DFT results

reaction IrH2(g) → IrH(g) + H(g) by ωB97M-V//ωB97X-D3(BJ) (remark: not checked against measurements) => BDE at 0 K 3.02 eV
reaction MnCl(CO)5(g) → Mn(CO)5(g) + Cl(g) by PBE0-D3(BJ)//ωB97X-D3(BJ) (remark: not checked against measurements) => BDE at 0 K 3.06 eV
reaction SnF2I(g) → SnFI(g) + F(g) by PBE0-D3(BJ)//ωB97X-D3(BJ) (remark: not checked against measurements) => BDE at 0 K 2.93 eV
cleavage of the WF4–OH bond in gas-phase WF4(OH) by PBE0-D3(BJ)//ωB97X-D3(BJ) (remark: not checked against measurements) => BDE at 0 K 4.04 eV
reaction GeFCl(g) → GeF(g) + Cl(g) by r²SCAN-D4//ωB97X-D3(BJ) (remark: not checked against measurements) => BDE at 0 K 4.28 eV
the gas-phase dissociation B2H6 → BH3 + BH3 by PBE0-D3(BJ)//ωB97X-D3(BJ) (remark: not checked against measurements) => BDE at 0 K 1.88 eV
gas-phase dissociation B(SiMe3)Cl2 → B(SiMe3)Cl + Cl by ωB97M-V//ωB97X-D3(BJ) (remark: not checked against measurements) => BDE at 0 K 5.17 eV
the gas-phase dissociation BMe2(NEt2) → BMe(NEt2) + CH3 by PBE0-D3(BJ)//ωB97X-D3(BJ) (remark: not checked against measurements) => BDE at 0 K 4.22 eV
the gas-phase dissociation SnF3Cl → SnF3 + Cl by ωB97M-V//ωB97X-D3(BJ) (remark: not checked against measurements) => BDE at 0 K 3.55 eV
gas-phase dissociation GeMe2(NH2) → GeMe2 + NH2 by CCSD(T)//ωB97X-D3(BJ) (remark: not checked against measurements; a structure keeps a stray imaginary mode) => BDE at 0 K 2.52 eV
gas-phase dissociation C6H5Br → Ph + Br, parent molecule: bromobenzene by PBE0-D3(BJ)//ωB97X-D3(BJ) (remark: not checked against measurements) => BDE at 0 K 3.48 eV
the gas-phase dissociation MoCl4Br → MoCl4 + Br by B2GP-PLYP-D3(BJ)//ωB97X-D3(BJ) (remark: not checked against measurements) => BDE at 0 K 1.51 eV
cleavage of the AsCl2–NCO bond in gas-phase AsCl2(NCO) by CCSD(T)//ωB97X-D3(BJ) (remark: not checked against measurements) => BDE at 0 K 3.29 eV
reaction TiCl3(OH)(g) → TiCl2(OH)(g) + Cl(g) by PBE0-D3(BJ)//ωB97X-D3(BJ) (remark: not checked against measurements) => BDE at 0 K 3.87 eV
gas-phase dissociation Ga(iPr)3 → Ga(iPr)2 + iPr by ωB97M-V//ωB97X-D3(BJ) (remark: not checked against measurements) => BDE at 0 K 2.76 eV
the gas-phase dissociation InOI → InO + I by CCSD(T)//ωB97X-D3(BJ) (remark: not checked against measurements) => BDE at 0 K 2.26 eV
gas-phase dissociation LaCl2(NMe2) → LaCl(NMe2) + Cl by B2GP-PLYP-D3(BJ)//ωB97X-D3(BJ) (remark: not checked against measurements) => BDE at 0 K 5.36 eV
gas-phase dissociation CHF=CH → CHF + CH, parent molecule: 2-fluorovinyl radical by PBE0-D3(BJ)//ωB97X-D3(BJ) (remark: not checked against measurements) => BDE at 0 K 6.77 eV
reaction SiF3(OH)(g) → SiF2(OH)(g) + F(g) by B2GP-PLYP-D3(BJ)//ωB97X-D3(BJ) (remark: not checked against measurements) => BDE at 0 K 6.97 eV
gas-phase dissociation AuMe(NH3) → AuMe + NH3 by CCSD(T)//ωB97X-D3(BJ) (remark: not checked against measurements) => BDE at 0 K 1.23 eV
gas-phase dissociation BH(NEtMe) → B(NEtMe) + H by B2GP-PLYP-D3(BJ)//ωB97X-D3(BJ) (remark: not checked against measurements) => BDE at 0 K 3.01 eV
gas-phase dissociation iPr → CH3CH + CH3, parent molecule: isopropyl radical by CCSD(T)//ωB97X-D3(BJ) (remark: not checked against measurements; a ground state's spin is unsure) => BDE at 0 K 4.16 eV
reaction HNO(g) → NO(g) + H(g) by PBE0-D3(BJ)//ωB97X-D3(BJ) (remark: not checked against measurements) => BDE at 0 K 1.87 eV
the gas-phase dissociation GaH2(NMe2) → GaH2 + NMe2 by B2GP-PLYP-D3(BJ)//ωB97X-D3(BJ) (remark: not checked against measurements) => BDE at 0 K 3.52 eV
reaction CHBr3(g) → CBr3(g) + H(g) by PBE0-D3(BJ)//ωB97X-D3(BJ) (remark: not checked against measurements) => BDE at 0 K 3.78 eV
the gas-phase dissociation HfH2F2 → HfHF2 + H by r²SCAN-D4//ωB97X-D3(BJ) (remark: not checked against measurements) => BDE at 0 K 3.32 eV
the gas-phase dissociation InMe2Et → InMe2 + C2H5 by r²SCAN-D4//ωB97X-D3(BJ) (remark: not checked against measurements) => BDE at 0 K 2.16 eV
the gas-phase dissociation Ta(OH)3 → Ta(OH)2 + OH by B2GP-PLYP-D3(BJ)//ωB97X-D3(BJ) (remark: not checked against measurements; a ground state's spin is unsure; spin-contaminated) => BDE at 0 K 5.34 eV
reaction MoCl(NH2)(g) → Mo(NH2)(g) + Cl(g) by r²SCAN-D4//ωB97X-D3(BJ) (remark: not checked against measurements; a structure keeps a stray imaginary mode) => BDE at 0 K 4.46 eV
gas-phase dissociation SiMe2(nBu) → SiMe(nBu) + CH3 by ωB97M-V//ωB97X-D3(BJ) (remark: not checked against measurements) => BDE at 0 K 2.60 eV
reaction WCl2Br(g) → WClBr(g) + Cl(g) by ωB97M-V//ωB97X-D3(BJ) (remark: not checked against measurements; a ground state's spin is unsure) => BDE at 0 K 4.45 eV
reaction ReOF2(g) → ReOF(g) + F(g) by ωB97M-V//ωB97X-D3(BJ) (remark: not checked against measurements) => BDE at 0 K 5.45 eV